DFT results

Calculations on the band of the symmetric Hf-N stretch of N bonded to two C and Hf (mixed with the rock of CH3 bonded to N; symmetric N-C stretch of CH3 bonded to N; one mode per cell) at the reacting site after the step Zn-O-H* + Hf(NMe2)4 → Zn-O-Hf(NMe2)3* + HNMe2 (earlier: ZnMe2 binds at O-H and loses Me as CH4, then H2O replaces the grafted group's Me with OH, releasing CH4) on alpha-cristobalite SiO₂ (101) surface carrying 4.9 × 10¹⁴ single silanols/cm² (slab model with a cell area of 1.6 nm²) with PBEsol (remark: not checked against measurements; the product may have lower forms; rough, from few k-points) yield a total in-plane IR intensity per cell (both components added) of 6.4 km/mol.
Calculations on the band of the rock of CH2 bonded to C and N (mixed with the rock of CH3 bonded to C; 6 modes per cell) at the reacting site after the step Si-H* + Hf(NEt2)4 → Si-Hf(NEt2)3* + HNEt2 on dimerized Si(100) slab (2×1 reconstruction, one terminal H per dimer atom) (slab model with a cell area of 1.2 nm²) with PBEsol (remark: not checked against measurements; the product may have lower forms; rough, from few k-points) yield a total in-plane IR intensity per cell (both components added) of 35 km/mol.
With rev-vdW-DF2, we obtain for the band of the symmetric N-H stretch of NH2 bonded to Hf and N (one mode per cell) at the reacting site after the step N-HfCl3* + N2H4 → N-HfCl2(NHNH2)* + HCl (earlier: HfCl4 binds at N-H and loses Cl as HCl) on β-Si₃N₄(0001) functionalized with NH₂ at 6.0/nm² and NH at 6.0/nm² (slab model with a cell area of 1.5 nm²) (remark: not checked against measurements; the product may have lower forms) an IR intensity per cell with the field normal to the surface of 0.2 km/mol.